Simulation summary

| compound | symmetry | system | method | remark | result |
|---|---|---|---|---|---|
| reaction Ru(C6H6)(tmm)* → Ru(cyclo[CCHCHCHCHCH])(tmm)* + H* on Ru(0001) precovered with 10.1 O per nm² | - | 1.59 nm² cell, tmm: trimethylenemethane | optB88-vdW//rev-vdW-DF2 | the same calculation in rev-vdW-DF2 missed its lab check on clean surfaces' barriers; any barrier to entering the layer is left out | apparent activation energy relative to the gas-phase reactant -0.20 eV |
| cubic Sc2O3 | Ia-3 | aluminum atom occupying a scandium lattice site, on Sc bonded to 6 O at 2.12 Å on average, magnetization 1 μB per cell at charge +1 and 0 μB per cell at charge 0, not the lowest-energy form at charge +1 | DFT-HSE06 | from an extrapolated curve; such barriers missed their lab check, and real ones can be far lower | classical barrier to hole trapping by the defect in charge state 0, from configuration-coordinate curves 0.14 eV; Marcus barrier height for hole trapping at the defect with charge 0 0.16 eV |
| O vacancy near the interface of amorphous HfO2 on single-layer WS2 | - | 5.1 Å from interface 2 on the amorphous HfO2 side, site bound to 3 Hf, Fermi energy at the valence band edge of the WS2 monolayer, chemical potential from molecular O2 | r2SCAN+rVV10 | one site in one model; the defect moves or rebonds away from this site; not converged with the cell's size; a lower structure may be missing; not checked against measurements | defect formation energy E_f for q = +2 0.24 eV |
| H loss from SiH3CH3* to give SiH2CH3* and H* on the Si-terminated (110) facet of Mo3Si already carrying 8.9 Si adatoms per nm² | - | supercell area of 1.35 nm² | optB88-vdW//rev-vdW-DF2 | not checked against measurements | surface reaction energy ΔE, each adsorbate in its own cell -0.81 eV |
| β-Si3N4 | - | cadmium atom occupying a silicon lattice site, charge 0, spin 1, about Cs symmetry, nucleus: Si with 4 N at 1.71 to 1.73 Å, 1.73 Å from the atom with the most spin, mean of 3 alike | r2SCAN on HSE06 geometries | - | N↑ − N↓ in the atom's Voronoi cell -0.002 electrons |
| clean tungsten (110) surface | - | ordered monolayer of the phosphonic acid C6H2F5O3P (R-PO(OH)2 → RPO3H* + ½ H2, R = pentafluorophenyl) | optB88-vdW on rev-vdW-DF2 geometries | not checked against measurements; a small difference, which magnifies errors | incremental reaction energy per added molecule (2.83 → 3.54 nm⁻², negative if exothermic) -4.0 eV; incremental reaction energy per added molecule (3.54 → 4.04 nm⁻², negative if exothermic) -4.5 eV |
| tetragonal SrTiO3 | I4/mcm | Au on Ti's site, net spin 1 μB at charge -2 and 0 μB at charge -3 | DFT-HSE06 | one charge is never the lowest (negative U); one vibration describes it poorly; depends on the cell's size; may include a distortion of the host itself; such barriers missed their lab check, and real ones can be far lower | electron capture barrier Eb (classical, CCD, initial charge state q = -2) 0.29 eV; Marcus barrier for electron capture in charge state -2 0.05 eV; classical barrier to hole trapping by the defect in charge state -3, from configuration-coordinate curves 0.30 eV; Marcus barrier height for hole trapping at the defect with charge -3 0.06 eV |
| clean GaAs(110) | - | reaction PH3(g) → PH2* + H* (dissociative adsorption; PH2 goes to the Ga atom and H to the Sb atom) at two bonded surface atoms (bare Ga and bare Sb), 1.35 nm² cell | transition-state theory on ωB97M-V//r2SCAN+rVV10 | r2SCAN+rVV10 missed its lab check on barriers | log10 of the gas-surface reaction rate in s⁻¹ per free site at a reactant gas pressure of 1 Torr and 400 °C -4.6; log10 of the gas-surface reaction rate in s⁻¹ per free site at a reactant gas pressure of 1 Torr and 550 °C -3.2; log10 of the gas-surface reaction rate in s⁻¹ per free site at a reactant gas pressure of 1 Torr and 700 °C -2.2; log10 k_ads→TS (k in s⁻¹) at 400 °C 0.3; log10 k_ads→TS (k in s⁻¹) at 550 °C 2.6; log10 k_ads→TS (k in s⁻¹) at 700 °C 4.2 |
| adsorbate-free α-Al2O3(0001) | - | ordered monolayer of the thiol C18H38S (R-SH → RS* + H*, R = octadecyl, H* on a surface anion), coverage 2.56 molecules nm⁻², 1 per surface cell | rev-vdW-DF2 | this kind of calculation missed its lab check | height of the monolayer's topmost atom above that of the uncoated surface, excluding hydrogen atoms 12.6 angstrom |
| clean AlSb(110) surface | - | reaction Al(CH3)3(g) → Al(CH3)2* + CH3* (dissociative adsorption; Al(CH3)2 goes to the Sb atom and CH3 to the Al atom) at two bonded surface atoms (bare Al and bare Sb), 1.61 nm² supercell | transition-state theory on rev-vdW-DF2//r2SCAN+rVV10 | r2SCAN+rVV10 missed its lab check on barriers | log10 of the gas-surface reaction rate in s⁻¹ per free site at a reactant gas pressure of 1 Torr and 700 °C 4.2 |
| V | Im-3m | in tension along [111], other stresses relaxed | DFT-r2SCAN | past the first instability in r2SCAN | bond length d of the most stretched V–V pair at a tensile strain of 27.5% 3.293 angstrom; bond length d of the most stretched V–V pair at a tensile strain of 30% 3.358 angstrom; bond length d of the most stretched V–V pair at a tensile strain of 32.5% 3.422 angstrom; bond length d of the most stretched V–V pair at a tensile strain of 35% 3.487 angstrom; bond length d of the most stretched V–V pair at a tensile strain of 37.5% 3.551 angstrom; bond length d of the most stretched V–V pair at a tensile strain of 40% 3.616 angstrom |
| amorphous SiO2 slab bearing 4.1 OH per square nanometer of surface | - | band of the bend of OH bonded to Si (mixed with the Si-O stretch of OH bonded to Si; 3 modes per cell) at the reacting site after the step O-H* + O-HfBr3* → (O)2HfBr2* + HBr (earlier: HfBr4 binds at O-H and loses Br as HBr), 1.5 nm² surface cell | r2SCAN+rVV10 | such values missed their lab check in r2SCAN+rVV10; one small patch, and a learned potential made the glass; the product may have lower forms; less sure, as it couples to atoms that were held | minimum harmonic wavenumber among the band's modes 857 1/cm; highest harmonic normal-mode frequency within the band 899 1/cm; vibrational wavenumber (harmonic, probing field normal to the surface) 867 1/cm; harmonic wavenumber for an electric field parallel to the surface 884 1/cm |